Computed values

BiPb2NbO6 (Pmm2) by PBE => ΔE_f -1.65 eV atom⁻¹
α-quartz SiO2 (P3_221) by MS2 (remark: doubtful: it includes the strain energy of another functional's geometry) => ΔE_f -2.69 eV atom⁻¹; vs experiment: formation enthalpy -910.94 kJ/mol, or -3.1471 eV/atom (alpha, 298 K)
ScInGaN3 (C2/c) by r2SCAN+rVV10+SOC (remark: doubtful: it includes the strain energy of another functional's geometry) => ΔE_f -0.77 eV atom⁻¹
AlVS4 (P-6m2) by PBE+D3(BJ) => ΔE_f -0.74 eV atom⁻¹
Na5Cl3Br2 (Immm) by PET-OMat-S (machine-learned potential) => ΔE_f -1.84 eV atom⁻¹
Fe7Co (Im-3m) by r²SCAN (remark: doubtful: it includes the strain energy of another functional's geometry) => ΔE_f -0.04 eV atom⁻¹
Li2SbNbO6 (R-3) by PBE => ΔE_f -2.08 eV atom⁻¹
SnBi5 (P-62m) by MACE-MPA-0 (machine-learned potential) => ΔE_f 0.10 eV atom⁻¹
MoPt (P-3m1) by r²SCAN => ΔE_f 0.09 eV atom⁻¹
ScVZn2 (P4/mmm) by SevenNet-l3i5 (machine-learned potential) => ΔE_f -0.17 eV atom⁻¹
MgZnTe2 (Cm) by r²SCAN (remark: doubtful: it includes the strain energy of another functional's geometry) => ΔE_f -0.79 eV atom⁻¹
rock salt HgTe by PBE => ΔE_f -0.05 eV atom⁻¹; vs experiment: HgTe (F-43m): formation enthalpy -33.9 kJ/mol (298 K)
Li3CaMnAs3 (R-3) by r²SCAN (remark: doubtful: it includes the strain energy of another functional's geometry) => ΔE_f -0.73 eV atom⁻¹
Li6TiMn2F18 (P-3m1) by PBE+U => ΔE_f -3.07 eV atom⁻¹
MgCu2 (Fd-3m) by r²SCAN => ΔE_f -0.13 eV atom⁻¹; vs experiment: formation enthalpy -0.1159 eV/atom (298 K)
BaMg2Bi2 (P-3m1) by PBEsol => ΔE_f -0.65 eV atom⁻¹